Computed values

| Formula | System | Theory | Remark | Result |
|---|---|---|---|---|
| thermal ALD of Ni2Al3 on Al-terminated Ni2Al3(10-11) from Ni(dmap)2, then AlH(CH3)2 | doses: 10 Pa for 2 s then 100 Pa for 10 s, with 5 s purges, dmap: 1-dimethylamino-2-propoxide | a mean-field microkinetic model on RPBE//rev-vdW-DF2 (worse than guessing on published processes) | this model missed its lab check; growth from the precursor alone may be false; the precursor already loosens a ligand as it lands; the model has no sink for the precursor's carbon, so any that stays limits growth; saturation is unsure, as dense layers rebuild the surface; the cycles deposit an excess of the co-reactant's metal, with solid C favoured; the co-reactant alone keeps depositing its own metal | net areal density of Al atoms added per cycle at 300 °C 3500 atoms/nm²; net areal density of Ni atoms added per cycle at 300 °C 0.00 atoms/nm²; net areal density of Al atoms added per cycle at 400 °C 8500 atoms/nm²; net areal density of Ni atoms added per cycle at 400 °C 0.0050 atoms/nm² |
| thermal ALD of NiAl on Al/Ni-terminated NiAl(110) from Ni(dmap)2, then Al(N(CH3)2)3, then H2 | doses: 10 Pa for 2 s then 100 Pa for 10 s then 100 Pa for 10 s, with 5 s purges, dmap: 1-dimethylamino-2-propoxide | a mean-field microkinetic model on rev-vdW-DF2 (worse than guessing on published processes) | this model missed its lab check; growth from the precursor alone may be false; the model has no sink for the precursor's carbon, so any that stays limits growth; saturation is unsure, as dense layers rebuild the surface; unlimited, CVD-like growth from an endless supply of gas, with solid C favoured; the amount may depend on the film's assumed reach; not yet steady | net areal density of Al atoms added per cycle at 200 °C 5.8 atoms/nm²; net areal density of Ni atoms added per cycle at 200 °C 6.0 atoms/nm² |
| thermal ALD of CuAl on Al/Cu-terminated η2-CuAl(001) (axes b < c < a) from Cu(P(CH3)3)Cp, then AlH(CH3)2 | doses: 10 Pa for 2 s then 100 Pa for 10 s, with 5 s purges | a mean-field microkinetic model on RPBE//rev-vdW-DF2 (worse than guessing on published processes) | this model missed its lab check; the precursor already loosens a ligand as it lands; the model has no sink for the precursor's carbon, so any that stays limits growth; the cycles deposit an excess of the co-reactant's metal, off the film's composition; the amount may depend on the film's assumed reach; the co-reactant alone keeps depositing its own metal | net areal density of Al atoms added per cycle at 300 °C 130000 atoms/nm²; net areal density of Cu atoms added per cycle at 300 °C 21 atoms/nm² |
| thermal ALD of RhAl on Al/Rh-terminated RhAl(110) from [RhCl(PF3)2]2, then Al(CH3CH(CH2)CH3)3 | doses: 10 Pa for 2 s then 100 Pa for 10 s, with 5 s purges | a mean-field microkinetic model on rev-vdW-DF2 (worse than guessing on published processes) | this model missed its lab check; growth from the precursor alone may be false; saturation is unsure, as dense layers rebuild the surface; growth, with solid C favoured; the co-reactant alone keeps depositing its own metal; not yet steady | net areal density of Al atoms added per cycle at 300 °C 9.2 atoms/nm² |